DFT results

| Formula | Space group | Case | Method | Result | experiment |
|---|---|---|---|---|---|
| monoclinic TiWCN | No. 8 | - | GGA-PBEsol | density 10.81 g/cm³; mean distance to the nearest neighbour 2.103 Å; lattice constant a 13.27 Å; lattice constant b 3.024 Å; lattice constant c 6.077 Å; β of the conventional cell 102.9 ° | - |
| face-centered cubic Cu | - | biaxial ε∥ = +0.8%, (001) plane | GGA-PBE | density 8.708 g/cm³; mean distance to the nearest neighbour 2.570 Å; shortest distance from Cu to its first shell of neighbours 2.570 Å; longest distance from Cu to its first shell of neighbours 2.595 Å | unstrained Cu (fcc, Fm-3m): density 8.9 g/cm³ |